DFT results

r2SCAN run on ordered Sc0.25Ga0.75N [Cm] finished: net magnetic moment = 0.0 μB/atom
revTPSS run on IrPt [P4/nmm] finished: net magnetic moment = 0.0 μB/atom
r2SCAN+rVV10 run on Ba3Sc8In3S16 [R-3m] finished: net magnetic moment = 0.0 μB/atom
r2SCAN run on TlLaTe2 [R-3m] finished: net magnetic moment = 0.0 μB/atom
r2SCAN+rVV10 run on wurtzite BP [P63mc] finished: net magnetic moment = 0.0 μB/atom
r2SCAN+rVV10 run on PtCuZn2 [I4/mmm] finished: net magnetic moment = 0.0 μB/atom
r2SCAN run on KSr15Ir8Ta8O48 [P1] finished: net magnetic moment = 0.0 μB/atom
r2SCAN run on Fe4GaBi [P-62m] finished: net magnetic moment = 1.7 μB/atom
r2SCAN+D4 run on VO2(IO3) [Pc] finished: net magnetic moment = 0.0 μB/atom
r2SCAN run on Hf3InB4Bi [P3m1] finished: net magnetic moment = 0.0 μB/atom
HSE06+D3 run on ordered Cd0.5Zn0.5GeN2 [Pc] finished: net magnetic moment = 0.0 μB/atom
r2SCAN run on Pt2GaGe3 [Pn-3m] finished: net magnetic moment = 0.0 μB/atom
r2SCAN+rVV10 run on TeO2 (tellurium(IV) oxide) [P2/c] finished: net magnetic moment = 0.0 μB/atom
r2SCAN+rVV10 run on GeO2 (germanium(IV) oxide) [P-3m1] finished: net magnetic moment = 0.0 μB/atom
r2SCAN+rVV10 run on BaLa6ThAs7O [P4/mmm] finished: net magnetic moment = 0.0 μB/atom
r2SCAN run on Sr4SnSe2S3 [Imm2] finished: net magnetic moment = 0.0 μB/atom